DFT results

Q: What does r2SCAN+rVV10 give for a substrate-free ZrO2 film 8 cation layers thick, cut parallel to the (101) plane of the monoclinic P21/c crystal (H2O coverage of 3 per 42 Å² on each side) (remark: not checked against measurements)?
A: The interlayer spacing between cation layers 1 and 2 (numbered from the surface, averaged over both faces) is 1.603 Å, the interlayer spacing between cation layers 2 and 3 (numbered from the surface, averaged over both faces) is 1.746 Å, the interlayer spacing between cation layers 3 and 4 (numbered from the surface, averaged over both faces) is 1.683 Å and the interlayer spacing between cation layers 4 and 5 (numbered from the surface, averaged over both faces) is 1.715 Å.

Task: estimate the PBEsol result for B/La co-substituted wurtzite AlN with cation-site fractions of 8.33% B and 8.33% La (stress-free, single Al40B4La4N48 special quasirandom structure, collective polarization reversal through the hexagonal-BN-like intermediate) (remark: the same calculation in r2SCAN+rVV10 missed its lab check; real films switch at far lower fields).
Answer: forward intrinsic coercive field (maximum-slope estimate from the switching path) 31.1 MV/cm and intrinsic coercive field from the maximum slope of the switching path, backward 33.6 MV/cm

Task: estimate the LAK ΔSCF on r2SCAN geometries result for a Ga atom (neighbours O at 1.83, 1.84, 1.85 and 1.89 Å; nearest metal Zn at 3.24 Å) in a-In–Ga–Zn–O with cation ratio In:Ga:Zn = 1:4:1 (pristine, quenched model 3) (remark: not checked against measurements; a learned potential made the glass).
Answer: Ga 2p core-level binding energy shift relative to the Ga average in the defect-free film -0.03 eV

Q: What does rev-vdW-DF2 give for the reaction Rh(EtCp)(chd)* → Rh(EtCp)* + chd* on Rh(211) precovered with 7.9 O per nm² (1.78 nm² cell, chd: 1,3-cyclohexadiene) (remark: the layer rearranges into a higher form than its reference, and a lower one may exist)?
A: The d(Rh–C) at the transition state for the bond being cleaved is 2.37 Å, the TS imaginary mode frequency with a frozen slab (absolute value) is 71 cm-1, the q_ads(TS), net Bader charge is 0.53 e and the ΔZPE‡ (forward) is 0.01 eV.

Q: What does r2SCAN+rVV10 give for one Cl atom on free-standing graphene with a divacancy whose 4 rim atoms each carry one H (permeation TS)?
A: The separation from the middle plane of the host sheet is 0.28 Å, the net atomic charge of Cl from Bader analysis is -0.17 e, the magnetic moment in the PAW sphere of Cl is 0.04 μ_B, the nearest-neighbor distance from guest Cl to sheet C is 1.76 Å, the maximum displacement d_max of any atom in the sheet is 1.22 Å and the substrate deformation energy is 3.60 eV.

Q: What does rev-vdW-DF2//r2SCAN+rVV10 give for the reaction WF5* → WF4* + F* (further dissociation; following WF6 → WF5* + F*; the grafted W is bonded to one Ge of the surface) on bare Ge(100), with buckled dimers (p(2×2)) (1.28 nm² cell) (remark: not checked against measurements)?
A: The activation energy Ea is 0.53 eV and the reverse barrier is 0.40 eV.

Q: What does r2SCAN with HSE06 band edges give for Si_Al in cubic InAl3P4 (indium aluminum phosphide) (space group P-43m) (ordered alloy) (remark: this method missed its lab check)?
A: The maximum stable charge state is 1 e and the lowest charge state that is stable is 0.00 e.

Task: estimate the HSE06-D3(BJ)//r2SCAN+rVV10 result for the reaction O-GaEt2* + OH → O-GaEt(CH2CH2)* + H2O (hydrogen abstraction by a radical; following O-H* + GaEt3 → O-GaEt2* + C2H6; the grafted Ga is bonded to one O and one OH of the surface) on hydroxylated α-cristobalite SiO2(101) (single silanols, 4.9 OH/nm²) (cell area 1.63 nm²) (remark: not checked against measurements; no saddle was found).
Answer: effective activation barrier E_eff (maximum height of any state above any preceding state, desorption included) 0.55 eV